Simulation summary

With LDA, we obtain for CdPbSeTe [P3m1] a cell volume per atom of 31 Å³ per atom. Calculations on La<sub>2</sub>PtGe<sub>3</sub> [Imm2, orthorhombic] with PET-OMAD-S (machine-learned potential) yield a frequency of the lowest Γ-point optical mode (negative values denote imaginary frequencies) of -42.07 1/cm.